Computed values

CuInTeS [I212121]
functional: r²SCANh
formation enthalpy: -0.51 eV atom⁻¹

SrTa2Os2 [I4/mmm]
functional: phonons alone in r²SCAN, at 300 K
r2SCAN electron mean free path at 300 K: 5.0 nm

Mg1 P2 [No. 33], gap: HSE06, wavelength: 589, thickness: 500
functional: an independent-particle absorption spectrum (r²SCAN, shifted to HSE06's gap)
theoretical optical absorption edge minus bandgap: 0.28 eV
refractive index at a wavelength of 589 nm: 2.88
Δn at 589 nm: 0.297

La4 Mn3 Ru1 Si4 [No. 115]
functional: r²SCAN+rVV10, with independent particles
k (film, λ = 193 nm): 1.86
thin-film refractive index (n) at λ = 193 nm: 1.44
thickness giving an optical density (OD) of 3 at a wavelength of 193 nm: 59 nm

Co1 Ge2 Th1 [No. 63]
functional: Eliashberg theory (on r²SCAN's linear response, with PBEsol's spin-orbit correction)
λ⟨ω²⟩ (r2SCAN, with any SOC correction): 123 meV²
Allen-Dynes logarithmic average frequency ωln (r2SCAN, any SOC correction included): 13.7 meV

Pb2 Te3 [No. 15]
functional: r²SCAN+rVV10
net magnetic moment μ: 0.00 μ_B/atom

(0001) Ir1 O6 Y3 surface [No. 148]
functional: r²SCAN
E_vac − EF: 4.71 eV

anti-ThCr2Si2-type La2BiO2
functional: r²SCAN, for the best-conducting or the mean polarisation
energy ħω_pl of the lowest plasma resonance (highest-conductivity or mean polarisation): 2.02 eV

Bi1 S2 Tl1 [No. 166]
functional: BSE on r²SCAN
S K-edge XLD: 0.07 Mb
BSE core-exciton binding energy of the first S K-edge peak: -1.6 eV

Ag1 Al1 Hg2 Te4 [No. 121]
functional: r²SCAN+rVV10
density: 6.70 g/cm3
E_hull (compound itself excluded from the hull): 2 meV per atom
cohesive energy Ec: 2.58 eV atom⁻¹

Bi3 In1 O6 [No. 36]
functional: r²SCANh
theoretical energy band gap: 3.21 eV

Cu2GaAlS4 [I-4]
functional: perturbation theory (r²SCAN)
high-frequency dielectric constant ε∞ used in the AMSET calculation: 6.6

Cu3 Nb1 Se2 Te2 [No. 35]
functional: r²SCAN
formation enthalpy: -0.49 eV atom⁻¹

Ba5 Bi3 O11 [No. 38]
functional: r²SCAN+rVV10
density: 7.15 g/cm3
E_hull (compound itself excluded from the hull): 78 meV per atom
cohesive energy Ec: 4.78 eV atom⁻¹
density of states at the Fermi energy: 0.04 per eV per atom

Cu1 Pd1 S3 Sb1 [No. 19]
functional: r²SCAN
formation enthalpy: -0.41 eV atom⁻¹

Ag2 O7 W2 [No. 2]
functional: AMSET (on r²SCAN's bands)
remark: relaxed again to a volume 8% smaller than its try's
μn (photodiode): 3.5 cm²/Vs
hole mobility in the photodiode: 1.2 cm²/Vs

NaCu2O2 [Pnma]
functional: r²SCAN
formation enthalpy: -1.00 eV atom⁻¹

V2IrC [P63/mmc]
functional: the bands' velocities (r²SCAN, with PBEsol's spin-orbit correction)
plasma energy ħω_p (r2SCAN): 4.50 eV

Al1 Cr3 Mn2 S8 [No. 166]
functional: r²SCAN
phonon MFP at 50% of cumulative κL at 300 K from the Boltzmann transport equation with r2SCAN: 150.3 nm
Γ_4ph/Γ_total of heat-carrying phonons at 300 K (r2SCAN, BTE): 3.9 %

Ba2 Ir1 O5 [No. 62], temperature: 600
functional: Boltzmann equation in r²SCAN
remark: without scattering by spins
orientation-averaged phonon thermal conductivity at 600 K from r²SCAN Boltzmann transport calculations: 0.99 W m⁻¹ K⁻¹
r2SCAN BTE phonon thermal conductivity κph in the direction of poorest heat conduction at 600 K: 0.71 W m⁻¹ K⁻¹
ratio of maximum to minimum directional lattice thermal conductivity at 600 K from the Boltzmann transport equation with the r2SCAN functional: 2.01

ordered Mg0.125Zn0.875O [No. 8]
functional: r²SCAN
remark: without LO-TO splitting
highest-frequency Γ mode without LO–TO splitting: 554 cm⁻¹

Ni4 Si7 Ti4 [No. 139]
functional: r²SCAN, for the best-conducting or the mean polarisation
remark: above a zero of ε1 at 1.12 eV that is too damped to count
energy ħω_pl of the lowest plasma resonance (highest-conductivity or mean polarisation): 20.58 eV

(112) Cu1 Ir1 La1 surface [No. 62]
functional: r²SCAN
remark: perhaps lowered by a distortion
surface energy: 1.13 J m-2

Ti3GaN [Cmcm], (130) surface
functional: r²SCAN
surface energy: 1.99 J m-2

Gd2 O5 Zr1 [No. 15]
functional: HSE06
theoretical energy band gap: 4.72 eV

B2 Co1 O6 Sr2 [No. 12]
functional: r²SCAN
largest site-resolved magnetic moment: 2.58 μ_B
Js: 0.00 T
energy of the lowest non-ferromagnetic order relative to the ferromagnetic state: -8.6 meV per magnetic atom

Tl2Ni3F8 [R-3m]
functional: r²SCAN+U
remark: the magnetic order is undecided
net magnetic moment μ: 0.46 μ_B/atom

Al3 Ru1 Sc4 [No. 229]
functional: r²SCAN
theoretical energy band gap: 0.00 eV

(110) In2 Se4 Zn1 surface [No. 82]
functional: r²SCAN+rVV10
remark: may be polar
surface energy: 0.69 J m-2

As1 Ca1 Li1 [No. 62]
functional: DD-RSH-CAM with spin-orbit coupling
theoretical DD-RSH-CAM minimum direct gap minus fundamental gap: 0.00 eV

Pd4 Th1 [No. 83]
functional: r²SCAN
volume per atom: 17.7 Å³ per atom

(110) As1 Br6 Cs2 Hg1 surface [No. 225]
functional: r²SCAN+rVV10
E_vac − EF: 4.98 eV